{"formula": "Bi4Ta2O11", "sg": "P-1", "case": "Hf substitutional on Ta (site 1 of 2), sublattice concentration 1/4", "xc": "DFT-HSE06", "remark": "doubtful: two programs disagree under PBEsol", "substitutional energy [eV]": 0.67}
{"formula": "ordered ZnS0.625Se0.375", "sg": "Pmm2", "case": "Br substitutional on Se (site 2 of 2), sublattice concentration 1/6", "xc": "N12", "remark": "doubtful: it includes the strain energy of another functional's geometry", "substitutional energy [eV]": 1.81}
{"formula": "Hf3Ta4NbC8", "sg": "P2/m", "case": "Zr substitutional on Ta (site 1 of 3), sublattice concentration 1/8", "xc": "DFT-HSE06", "remark": "doubtful: it includes the strain energy of another functional's geometry", "substitutional energy [eV]": -0.39}
{"formula": "Pt4Ni2GeSi2", "sg": "Pm", "case": "In substitutional on Si (site 2 of 2), sublattice concentration 1/8", "xc": "DFT-HSE06", "substitutional energy [eV]": 2.10}
{"formula": "CdZn3Se2Te2", "sg": "P3m1", "case": "Hg substitutional on Cd, sublattice concentration 1/4", "xc": "DFT (LDA)", "remark": "doubtful: it includes the strain energy of another functional's geometry", "substitutional energy [eV]": 0.49}
{"formula": "InAl3B2P6", "sg": "P1", "case": "Sn substitutional on In, sublattice concentration 1/4", "xc": "r²SCAN+D3(BJ)", "substitutional energy [eV]": 1.16}
{"formula": "alpha-yttrium dicarbide", "case": "Na substitutional on Y, sublattice concentration 1/8", "xc": "DFT-HSE06", "substitutional energy [eV]": 2.70}
{"formula": "scandium disilicide", "sg": "C2/c", "case": "Hf substitutional on Sc, sublattice concentration 1/16", "xc": "PET-MAD-S 1.6 (machine-learned potential)", "substitutional energy [eV]": -0.10}
{"formula": "SrAg6As2", "sg": "P4/mmm", "case": "In substituting for Ag (site 1 of 3), 1 in 24", "xc": "optB86b-vdW", "remark": "doubtful: it includes the strain energy of another functional's geometry", "substitutional energy [eV]": -0.34}
{"formula": "Ti2IrPtCu2Al2", "sg": "P-4m2", "case": "Pb substituting for Al, 1 in 8", "xc": "vdW-DF3-opt2", "remark": "doubtful: it includes the strain energy of another functional's geometry", "substitutional energy [eV]": 2.18}
{"formula": "Sc3InO2", "sg": "Pmmn", "case": "Cd substitutional on In, sublattice concentration 1/4", "xc": "DFT-HSE06", "substitutional energy [eV]": 0.42}
{"formula": "Ta5Mo3", "sg": "C2/m", "case": "Zr substitutional on Ta (site 3 of 3), sublattice concentration 1/15", "xc": "r²SCAN+SOC", "remark": "doubtful: it includes the strain energy of another functional's geometry", "substitutional energy [eV]": 0.65}
{"formula": "tungsten diarsenide", "sg": "C2/m", "case": "Cl substitutional on As (8-fold site), sublattice concentration 1/24", "xc": "DFT-PBEsol", "substitutional energy [eV]": 1.36}
{"formula": "TaNiGa", "sg": "P31m", "case": "Sn substitutional on Ga, sublattice concentration 1/9", "xc": "DFT (LDA)", "remark": "doubtful: it includes the strain energy of another functional's geometry", "substitutional energy [eV]": 1.01}
{"formula": "Ru2RhCo2Al5", "sg": "P1", "case": "Pt substitutional on Co (14-fold site), sublattice concentration 1/6", "xc": "MACE-MPA-0 (machine-learned potential)", "substitutional energy [eV]": -1.10}
{"formula": "LaPt4CuGa2", "sg": "R-3m", "case": "Si substituting for Ga, 1 in 8", "xc": "DFT-PBEsol", "substitutional energy [eV]": -0.30}
{"formula": "Sc4Ga3Si", "sg": "Pmm2", "case": "In substitutional on Si, sublattice concentration 1/4", "xc": "PET-OMat-S (machine-learned potential)", "substitutional energy [eV]": 1.26}
{"formula": "Hf5C4N", "sg": "C2/m", "case": "Mo substitutional on Hf (site 1 of 3), sublattice concentration 1/15", "xc": "DFT (LDA)", "remark": "doubtful: it includes the strain energy of another functional's geometry", "substitutional energy [eV]": 2.78}
{"formula": "Sc3CoIn", "sg": "P63/mmc", "case": "Ni substitutional on Co, sublattice concentration 1/6", "xc": "DFT-HSE06", "substitutional energy [eV]": -0.73}
{"formula": "γ-Ba4Ta2O9", "sg": "P63/m", "case": "Ru substitutional on Ta, sublattice concentration 1/4", "xc": "DFT-r2SCAN", "substitutional energy [eV]": 7.29}
{"formula": "TiCoGe", "sg": "P31m", "case": "Pd substitutional on Ge (next to 3 Co and 6 Ti), sublattice concentration 1/9", "xc": "DFT-PBEsol", "remark": "doubtful: it relaxed to a cell whose proportions differ from the given one's by over 8%", "substitutional energy [eV]": 1.80}
{"formula": "Sn2Sb2Se5", "sg": "P-3m1", "case": "Ge substituting for Sb, 1 in 8", "xc": "DFT-HSE06", "remark": "doubtful: it includes the strain energy of another functional's geometry", "substitutional energy [eV]": 0.34}
{"formula": "Sr2NbO4", "sg": "I4/mmm", "case": "Zr substitutional on Nb, sublattice concentration 1/5", "xc": "BEEF-vdW", "remark": "doubtful: it includes the strain energy of another functional's geometry", "substitutional energy [eV]": -2.29}
{"formula": "AgCuSn", "sg": "F-43m", "case": "Pb substitutional on Ag, sublattice concentration 1/8", "xc": "DFT-PBEsol", "substitutional energy [eV]": 0.17}
{"formula": "Sr2Bi3", "sg": "C2/m", "case": "Ge substitutional on Bi (9-fold site), sublattice concentration 1/15", "xc": "DFT-r2SCAN", "substitutional energy [eV]": 0.69}
{"formula": "delafossite copper indium oxide", "case": "P substitutional on O, sublattice concentration 1/14", "xc": "DFT-HSE06", "remark": "doubtful: it includes the strain energy of another functional's geometry", "substitutional energy [eV]": 5.22}
{"formula": "Cd3Se2Te", "sg": "Imm2", "case": "P substitutional on Se, sublattice concentration 1/10", "xc": "DFT (LDA)", "remark": "doubtful: it includes the strain energy of another functional's geometry", "substitutional energy [eV]": 1.87}
{"formula": "stannite copper zinc tin selenide", "case": "Y substitutional on Sn, sublattice concentration 1/4", "xc": "DFT-HSE06", "remark": "doubtful: it includes the strain energy of another functional's geometry", "substitutional energy [eV]": -2.40}
{"formula": "Ti8N3O", "sg": "C2/m", "case": "Se substitutional on N (site 1 of 2), sublattice concentration 1/9", "xc": "vdW-DF3-opt2", "remark": "doubtful: it includes the strain energy of another functional's geometry", "substitutional energy [eV]": 4.13}
{"formula": "In2MnTeO8", "sg": "Cmmm", "case": "Cd substitutional on In, sublattice concentration 1/4", "xc": "r²SCAN+rVV10", "substitutional energy [eV]": 3.10}
{"formula": "In3Ga5P2As6", "sg": "P1", "case": "Si substitutional on In (site 3 of 3), sublattice concentration 1/6", "xc": "DFT-HSE06", "remark": "doubtful: it includes the strain energy of another functional's geometry", "substitutional energy [eV]": 1.37}
{"formula": "Au2Ag", "sg": "Fddd", "case": "In substituting for Ag, 1 in 8", "xc": "BLYP", "remark": "doubtful: it includes the strain energy of another functional's geometry", "substitutional energy [eV]": -0.11}